RPBE//rev-vdW-DF2 gives CH<sub>2</sub>OH adsorbed on the (0001) face of ruthenium already covered with 1.3 cyclopentadienyl ligands per square nanometer (periodic surface cell of 1.59 square nanometres) (remark: the same calculation in rev-vdW-DF2 missed its lab check on clean surfaces; the clean surface's cell may differ in width) a change in adsorption energy from the clean surface (positive if weaker) of 0.11 eV.